{"compound": "W4NiGaS8", "space_group": "F-43m", "method": "vdW-DF", "remark": "doubtful: it includes the strain energy of another functional's geometry", "formation enthalpy [eV/atom]": -0.64}
{"compound": "Ag2Ta2Se5S", "space_group": "Cm", "system": "+2% uniaxial strain along [010]", "method": "PET-OMAD-S (machine-learned potential)", "volume [Å³ per atom]": 20.3}
{"compound": "Mn2B", "space_group": "Fddd", "method": "AM05", "mean density of states in a window of roughly ±0.4 eV centred on EF [states/eV per atom]": 0.971}
{"compound": "Ca3LaSe4", "space_group": "Cmmm", "system": "on the lattice of Sr3LaSe4", "method": "DFT (PBEsol)", "computed band-gap energy [eV]": 0.00}
{"compound": "PtZrSnSe6", "space_group": "P312", "system": "at the lattice parameters of HfZrSnSe6", "method": "PBEsol0", "computed Eg^dir [eV]": 2.001}
{"compound": "VPtSSe3", "space_group": "P3m1", "method": "rVV10", "mean density of states in a window of roughly ±0.2 eV centred on EF [states/eV per atom]": 0.534, "spin polarization near the Fermi level [%]": 76.17, "largest atomic spin magnetic moment [μB]": 1.371}
{"compound": "AgGe2Te3", "space_group": "C2/c", "method": "HSE06 hybrid DFT", "remark": "doubtful: it includes the strain energy of another functional's geometry", "formation enthalpy [eV/atom]": -0.04}
{"compound": "cubic K2SnI6", "method": "PET-MAD-S 1.6 (machine-learned potential)", "Hill shear modulus [GPa]": 4.82, "polycrystalline Young's modulus (Hill) [GPa]": 12.73, "elastic constant C11 [GPa]": 15.09, "elastic constant C12 [GPa]": 10.18, "elastic constant C44 [GPa]": 7.55, "Poisson's ratio νH in the Hill approximation": 0.320}
{"compound": "Zn3TlFeO6", "space_group": "R3m", "method": "PET-OMat-S (machine-learned potential)", "elastic constant C44 [GPa]": 40.32, "Poisson's ratio νH in the Hill approximation": 0.353, "longitudinal wave velocity of the polycrystalline aggregate [km s⁻¹]": 5.383, "transverse sound velocity vt of the polycrystalline aggregate [km s⁻¹]": 2.567, "Debye temperature ΘD from the average sound velocity [K]": 367.0}
{"compound": "K2H4SnS2O10", "space_group": "P-1", "method": "DFT (PBEsol)", "formation enthalpy [eV/atom]": -1.53}
{"compound": "CoPtCu6", "space_group": "P-6m2", "method": "rMS-RPBEl", "mean density of states in a window of roughly ±0.2 eV centred on EF [states/eV per atom]": 0.521, "spin polarization near the Fermi level [%]": -34.92, "largest atomic spin magnetic moment [μB]": 1.868}
{"compound": "Ti2TaNbCo4Al4", "space_group": "Cm", "system": "(001)-plane biaxial strain: +3%", "method": "DFT (PBEsol)", "mean density of states in a window of roughly ±0.4 eV centred on EF [states/eV per atom]": 0.825, "elastic strain energy [meV per atom]": 19.12, "average of the two in-plane principal stresses (tension taken as positive) [GPa]": 7.198}
{"compound": "Hf6ZrTiAs2", "space_group": "P4/mmm", "method": "SevenNet-l3i5 (machine-learned potential)", "wavenumber of the lowest-lying optical phonon at the Brillouin zone centre (negative if imaginary) [cm⁻¹]": -87.45}
{"compound": "Co3Sn2", "space_group": "P4/mmm", "method": "optPBE-vdW", "remark": "doubtful", "mean density of states in a window of roughly ±0.2 eV centred on EF [states/eV per atom]": 1.167, "spin polarization near the Fermi level [%]": -56.35}
{"compound": "Ta2N", "space_group": "P-31m", "system": "under uniaxial strain of +2.4% in the [1-100] direction, other dimensions fixed", "method": "HSE06 hybrid DFT", "mean density of states in a window of roughly ±0.2 eV centred on EF [states/eV per atom]": 0.274, "elastic strain energy [meV per atom]": 11.59, "applied uniaxial stress (σ > 0 for tension) [GPa]": 11.66}
{"compound": "Lu3PtAu2", "space_group": "P4/mmm", "method": "MACE-MPA-0 (machine-learned potential)", "volume [Å³ per atom]": 21.3}
{"compound": "SrMnCl4", "space_group": "P2/m", "method": "r2SCAN+rVV10", "remark": "doubtful", "average electron effective mass [m_e]": 1.55}
{"compound": "NbSn4S6Se4", "space_group": "P3m1", "method": "DFT-LDA", "mean density of states in a window of roughly ±0.4 eV centred on EF [states/eV per atom]": 0.196}
{"compound": "rhombohedral Lu6MoO12", "method": "MS-B86bl", "remark": "doubtful", "direction-averaged hole mass mh (harmonic mean) [m_e]": 2.090}
{"compound": "Ca3ZnO", "space_group": "Pm-3m", "system": "+2% biaxial strain in the (110) plane, other dimensions held", "method": "BEEF-vdW", "mean density of states in a window of roughly ±0.2 eV centred on EF [states/eV per atom]": 0.613, "elastic strain energy [meV per atom]": 5.555, "average of the two in-plane principal stresses (tension taken as positive) [GPa]": 1.961}
{"compound": "Ba2LaCoO6", "space_group": "Fm-3m", "system": "(001)-plane biaxial strain: +1%", "method": "PBEsol+DMFT", "highest long-lived on-site d-electron moment in the paramagnetic (PM) phase [μB]": 1.958, "maximum equal-time d-shell moment [μB]": 2.318}
{"compound": "TiSi", "space_group": "P213", "method": "DFT (PBEsol)", "mean density of states in a window of roughly ±0.2 eV centred on EF [states/eV per atom]": 0.936}
{"compound": "Cu2ZnGeS3Te", "space_group": "Aem2", "method": "DFT (PBEsol)", "formation enthalpy [eV/atom]": -0.36}
{"compound": "D03 Mn3Ga", "space_group": "Fm-3m", "method": "MACE-MPA-0 (machine-learned potential)", "remark": "not the ground state", "K0 [GPa]": 131}
{"compound": "LaSb2", "space_group": "P4/nmm", "method": "HSE06 hybrid DFT", "volume [Å³ per atom]": 30.1}
{"compound": "In3Ga2SbAs4", "space_group": "Cm", "method": "DFT (PBEsol)", "formation enthalpy [eV/atom]": -0.19}
{"compound": "K2CeCu2S4", "space_group": "C2/m", "method": "DFT (PBEsol)", "volume [Å³ per atom]": 21.8}
{"compound": "Hf2Zr2S7Se", "space_group": "P3m1", "method": "mTASK", "energy at which optical absorption first reaches 10 per micrometre [eV]": 2.480, "R at 589 nm [%]": 26.54, "refractive index at 589 nm": 3.123, "Im(ñ) at 589 nm": 0.082, "refractive index at 193 nm": 2.618, "Im(ñ) at 193 nm": 1.429}
{"compound": "monoclinic RbCN", "system": "P = 0.5 GPa", "method": "HSE06+BSE", "lowest direct exciton binding energy [eV]": 2.851, "photon energy of the first optically allowed exciton resonance [eV]": 3.947, "n(589 nm) with excitonic effects": 1.581}
{"compound": "C8H8O2Te2", "space_group": "P-1", "system": "at 1.5 GPa", "method": "rVV10", "mean density of states in a window of roughly ±0.4 eV centred on EF [states/eV per atom]": 0.100}
{"compound": "Ti2W3O12", "space_group": "Pbcn", "system": "at the lattice parameters of In2W3O12", "method": "DFT (PBEsol)", "net magnetic moment μ [μB/atom]": 0.12}
{"compound": "Fe4PtPd3", "space_group": "P4/mmm", "system": "at the lattice parameters of Fe4CoPd3", "method": "HSE06 hybrid DFT", "computed band-gap energy [eV]": 0.00}